DFT results

2H-MoTe$_{2}$, substitutional aluminum on the molybdenum site
functional: HSE06 hybrid DFT
remark: not checked against measurements
emission width at 300 K (electron capture at charge 0): 0.22 eV

HfZrO4 in Cmmm, Ga on Hf's site
functional: DD-RSH-CAM
remark: this method missed its lab check on levels
emission width at 300 K (electron capture at charge 0): 0.79 eV

rutile MgF2 in P42/mnm, Sb on Mg's site
functional: HSE06 hybrid DFT
emission width at 300 K (hole capture at charge 0): 0.85 eV

AlSb, nickel interstitial
functional: DD-RSH-CAM
remark: a lower state may be missing; a charge may not be stable; this method missed its lab check on levels
emission width at 300 K (hole capture at charge 0): 0.19 eV

zinc blende BN, substitutional silicon on the nitrogen site
functional: DD-RSH-CAM
remark: this method missed its lab check on levels
emission width at 300 K (electron capture at charge 0): 0.74 eV

MgO, substitutional cobalt on the magnesium site
functional: DD-RSH-CAM
remark: this method missed its lab check on levels
emission width at 300 K (electron capture at charge +1): 0.86 eV

zinc blende AlP in F$\bar{4}$3m, no. 216, substitutional chromium on the aluminum site
functional: DD-RSH-CAM
remark: this method missed its lab check on levels
emission width at 300 K (electron capture at charge 0): 0.30 eV

4H-SiC, substitutional copper on the silicon site, on the 2b site with 4 C neighbours at a mean 1.89 Å
functional: HSE06 hybrid DFT
remark: this method missed its lab check on levels
emission width at 300 K (electron capture at charge 0): 0.36 eV

zinc-blende GeSi in F-43m, Y on Si's site
functional: DD-RSH-CAM
remark: not converged with the cell's size; a charge may not be stable; this method missed its lab check on levels
emission width at 300 K (electron capture at charge 0): 0.30 eV

A-La$_{2}$O$_{3}$, substitutional tungsten on the lanthanum site
functional: HSE06 hybrid DFT
emission width at 300 K (hole capture at charge +2): 0.71 eV

monoclinic ZrO2 in P21/c, interstitial Ni
functional: DD-RSH-CAM
remark: a lower state may be missing; this method missed its lab check on levels
emission width at 300 K (hole capture at charge +1): 0.68 eV

anatase TiO$_{2}$, ruthenium interstitial
functional: HSE06 hybrid DFT
remark: a lower state may be missing; the guest may have taken a host atom's site; this method missed its lab check on levels
emission width at 300 K (electron capture at charge +5): 0.64 eV

tetragonal perovskite BaTiO$_{3}$, sodium interstitial
functional: DD-RSH-CAM
remark: the perfect host is probably unstable at 0 K; a lower state may be missing; this method missed its lab check on levels
emission width at 300 K (hole capture at charge 0): 0.77 eV

wurtzite GaN in P63mc, Ca on Ga's site
functional: DD-RSH-CAM
remark: a lower state may be missing; this method missed its lab check on levels
emission width at 300 K (electron capture at charge 0): 0.51 eV

Si$_{2}$ON$_{2}$ in Cmc2$_{1}$, no. 36, substitutional platinum on the silicon site
functional: DD-RSH-CAM
emission width at 300 K (electron capture at charge 0): 0.74 eV

monoclinic HfO2 in P21/c, interstitial Co
functional: HSE06 hybrid DFT
remark: a lower state may be missing; this method missed its lab check on levels
emission width at 300 K (hole capture at charge +1): 0.72 eV

wurtzite CdS in P63mc, P on S's site
functional: HSE06 hybrid DFT
remark: a charge may not be stable; not checked against measurements
emission width at 300 K (electron capture at charge 0): 0.36 eV

sapphire (Al$_{2}$O$_{3}$), substitutional potassium on the aluminum site
functional: DD-RSH-CAM
remark: a charge may not be stable
emission width at 300 K (electron capture at charge -1): 0.94 eV

Al$_{7}$BN$_{8}$ in Cm, no. 8, substitutional sodium on the boron site, an ordered alloy
functional: HSE06 hybrid DFT
emission width at 300 K (electron capture at charge -1): 0.62 eV

AlAs, substitutional iridium on the aluminum site
functional: HSE06 hybrid DFT
emission width at 300 K (electron capture at charge +1): 0.29 eV

MgAl2O4 spinel in Fd-3m, Ba on Mg's site
functional: HSE06 hybrid DFT
remark: a charge may not be stable
emission width at 300 K (electron capture at charge +1): 0.73 eV

rhombohedral AlF$_{3}$, substitutional sulfur on the fluorine site
functional: DD-RSH-CAM
remark: this method missed its lab check on levels
emission width at 300 K (hole capture at charge -1): 0.84 eV

ZnTe in F-43m, Re on Zn's site
functional: HSE06 hybrid DFT
remark: a charge may not be stable
emission width at 300 K (hole capture at charge -1): 0.23 eV

ordered In$_{0.125}$Al$_{0.875}$N in Cm, no. 8, substitutional silver on the indium site, an ordered alloy
functional: HSE06 hybrid DFT
emission width at 300 K (electron capture at charge -1): 0.50 eV